When a single W adatom on Ru(0001) with a quarter monolayer of S is calculated with r2SCAN+rVV10 (remark: the added element's arrangement is assumed), the shortest interatomic distance to Ru at the top of the lowest hopping barrier is 2.24 angstrom, the height h at the TS of the most favorable hop, above the top atom of the clean surface is 0.14 angstrom, the atoms-in-molecules (AIM) charge at the saddle point of the minimum-barrier hop is 0.71 e and the absolute Hirshfeld spin moment of the adatom at the saddle point of the easiest hop is 0.00 μ_B.